Simulation summary

## C1 La1 Ru2 Zn2 (No. 123)
r2SCAN results
σ_abs/V for a small spherical nanoparticle in water at λ = 400–700 nm: 16 μm²/μm³
σ_abs/V for a small spherical nanoparticle in water at λ = 700–1350 nm: 5.4 μm²/μm³

## In4 Ni1 Pd2 Sr1 (No. 166)
r2SCAN results
σ_abs/V for a small spherical nanoparticle in water at λ = 400–700 nm: 25 μm²/μm³
σ_abs/V for a small spherical nanoparticle in water at λ = 700–1350 nm: 5.7 μm²/μm³

## Pt8Ga2Sn (C2/m)
r2SCAN results
σ_abs/V for a small spherical nanoparticle in water at λ = 400–700 nm: 17 μm²/μm³
σ_abs/V for a small spherical nanoparticle in water at λ = 700–1350 nm: 4.5 μm²/μm³

## Ag1 Ca1 Ga2 (No. 63)
r2SCAN results
σ_abs/V for a small spherical nanoparticle in water at λ = 400–700 nm: 16 μm²/μm³
σ_abs/V for a small spherical nanoparticle in water at λ = 700–1350 nm: 4.9 μm²/μm³

## Ag3TeS4 (I-42m)
r2SCAN+rVV10 results
σ_abs/V for a small spherical nanoparticle in water at λ = 400–700 nm: 14 μm²/μm³
σ_abs/V for a small spherical nanoparticle in water at λ = 700–1350 nm: 3.2 μm²/μm³

## La2 Pd3 Si2 (No. 12)
r2SCAN results
σ_abs/V for a small spherical nanoparticle in water at λ = 400–700 nm: 16 μm²/μm³
σ_abs/V for a small spherical nanoparticle in water at λ = 700–1350 nm: 5.3 μm²/μm³

## B6 Nb2 Ta1 Ti2 (No. 65)
r2SCAN results
σ_abs/V for a small spherical nanoparticle in water at λ = 400–700 nm: 13 μm²/μm³
σ_abs/V for a small spherical nanoparticle in water at λ = 700–1350 nm: 5.1 μm²/μm³

## Ba2Au3InSn4 (P-4m2)
r2SCAN results
σ_abs/V for a small spherical nanoparticle in water at λ = 400–700 nm: 16 μm²/μm³
σ_abs/V for a small spherical nanoparticle in water at λ = 700–1350 nm: 6.9 μm²/μm³

## LaPd4CuSb2 (R-3m)
r2SCAN results
σ_abs/V for a small spherical nanoparticle in water at λ = 400–700 nm: 23 μm²/μm³
σ_abs/V for a small spherical nanoparticle in water at λ = 700–1350 nm: 6.0 μm²/μm³

## Al2 La1 Pd4 Y1 (No. 187)
r2SCAN results
σ_abs/V for a small spherical nanoparticle in water at λ = 400–700 nm: 26 μm²/μm³
σ_abs/V for a small spherical nanoparticle in water at λ = 700–1350 nm: 4.9 μm²/μm³

## Ga1 Rh2 Y4 (No. 166)
r2SCAN results
σ_abs/V for a small spherical nanoparticle in water at λ = 400–700 nm: 20 μm²/μm³
σ_abs/V for a small spherical nanoparticle in water at λ = 700–1350 nm: 6.8 μm²/μm³

## Rh1 Sn2 Y1 (No. 63)
r2SCAN results
σ_abs/V for a small spherical nanoparticle in water at λ = 400–700 nm: 14 μm²/μm³
σ_abs/V for a small spherical nanoparticle in water at λ = 700–1350 nm: 5.3 μm²/μm³

## ordered TiPdCuGa₀.₅Al₀.₅ (No. 115)
r2SCAN results
σ_abs/V for a small spherical nanoparticle in water at λ = 400–700 nm: 13 μm²/μm³
σ_abs/V for a small spherical nanoparticle in water at λ = 700–1350 nm: 5.4 μm²/μm³

## Rh2 Sc3 (No. 123)
r2SCAN results
σ_abs/V for a small spherical nanoparticle in water at λ = 400–700 nm: 22 μm²/μm³
σ_abs/V for a small spherical nanoparticle in water at λ = 700–1350 nm: 6.5 μm²/μm³

## Bi1 Ni2 Te1 (No. 57)
r2SCAN results
σ_abs/V for a small spherical nanoparticle in water at λ = 400–700 nm: 19 μm²/μm³
σ_abs/V for a small spherical nanoparticle in water at λ = 700–1350 nm: 3.8 μm²/μm³

## In2 La6 Y1 (No. 12)
r2SCAN results
σ_abs/V for a small spherical nanoparticle in water at λ = 400–700 nm: 16 μm²/μm³
σ_abs/V for a small spherical nanoparticle in water at λ = 700–1350 nm: 3.6 μm²/μm³

## Al1 B2 Ru5 Zr2 (No. 127)
r2SCAN results
σ_abs/V for a small spherical nanoparticle in water at λ = 400–700 nm: 9.1 μm²/μm³
σ_abs/V for a small spherical nanoparticle in water at λ = 700–1350 nm: 6.3 μm²/μm³

## La2AgAu3Si4 (P-4m2)
r2SCAN results
σ_abs/V for a small spherical nanoparticle in water at λ = 400–700 nm: 14 μm²/μm³
σ_abs/V for a small spherical nanoparticle in water at λ = 700–1350 nm: 6.6 μm²/μm³

## LaAu12Al6 (R-3m)
r2SCAN results
σ_abs/V for a small spherical nanoparticle in water at λ = 400–700 nm: 16 μm²/μm³
σ_abs/V for a small spherical nanoparticle in water at λ = 700–1350 nm: 2.6 μm²/μm³

## Sn1 Sr1 (No. 63)
r2SCAN results
σ_abs/V for a small spherical nanoparticle in water at λ = 400–700 nm: 11 μm²/μm³
σ_abs/V for a small spherical nanoparticle in water at λ = 700–1350 nm: 4.1 μm²/μm³

## BiPtS (P213)
r2SCAN results
σ_abs/V for a small spherical nanoparticle in water at λ = 400–700 nm: 13 μm²/μm³
σ_abs/V for a small spherical nanoparticle in water at λ = 700–1350 nm: 6.1 μm²/μm³

## Al9 Cu1 Sc2 (No. 123)
r2SCAN results
σ_abs/V for a small spherical nanoparticle in water at λ = 400–700 nm: 9.5 μm²/μm³
σ_abs/V for a small spherical nanoparticle in water at λ = 700–1350 nm: 2.9 μm²/μm³

## Ca2 Pd1 Zn5 (No. 63)
r2SCAN results
σ_abs/V for a small spherical nanoparticle in water at λ = 400–700 nm: 19 μm²/μm³
σ_abs/V for a small spherical nanoparticle in water at λ = 700–1350 nm: 3.3 μm²/μm³

## LaAcNi2Sb2 (P-3m1)
r2SCAN results
σ_abs/V for a small spherical nanoparticle in water at λ = 400–700 nm: 16 μm²/μm³
σ_abs/V for a small spherical nanoparticle in water at λ = 700–1350 nm: 5.8 μm²/μm³

## Rh3Ir2Pd (P4/mmm)
r2SCAN results
σ_abs/V for a small spherical nanoparticle in water at λ = 400–700 nm: 6.9 μm²/μm³
σ_abs/V for a small spherical nanoparticle in water at λ = 700–1350 nm: 1.5 μm²/μm³

## Mg4 Pt4 Sr3 (No. 71)
r2SCAN results
σ_abs/V for a small spherical nanoparticle in water at λ = 400–700 nm: 23 μm²/μm³
σ_abs/V for a small spherical nanoparticle in water at λ = 700–1350 nm: 5.9 μm²/μm³

## S4 Sb1 Y5 (No. 71)
r2SCAN results
σ_abs/V for a small spherical nanoparticle in water at λ = 400–700 nm: 36 μm²/μm³
σ_abs/V for a small spherical nanoparticle in water at λ = 700–1350 nm: 11 μm²/μm³

## Ga1 Mg14 Sn1 (No. 123)
r2SCAN results
σ_abs/V for a small spherical nanoparticle in water at λ = 400–700 nm: 6.7 μm²/μm³
σ_abs/V for a small spherical nanoparticle in water at λ = 700–1350 nm: 1.6 μm²/μm³

## P4 Rh2 Sr1 (No. 139)
r2SCAN results
σ_abs/V for a small spherical nanoparticle in water at λ = 400–700 nm: 19 μm²/μm³
σ_abs/V for a small spherical nanoparticle in water at λ = 700–1350 nm: 9.9 μm²/μm³

## Nb1 Se3 (No. 63)
r2SCAN+rVV10 results
σ_abs/V for a small spherical nanoparticle in water at λ = 400–700 nm: 11 μm²/μm³
σ_abs/V for a small spherical nanoparticle in water at λ = 700–1350 nm: 5.4 μm²/μm³

## ScTi2Ta (P4/mmm)
r2SCAN results
σ_abs/V for a small spherical nanoparticle in water at λ = 400–700 nm: 15 μm²/μm³
σ_abs/V for a small spherical nanoparticle in water at λ = 700–1350 nm: 5.8 μm²/μm³

## Au2 Er1 (No. 139)
r2SCAN results
σ_abs/V for a small spherical nanoparticle in water at λ = 400–700 nm: 18 μm²/μm³
σ_abs/V for a small spherical nanoparticle in water at λ = 700–1350 nm: 6.8 μm²/μm³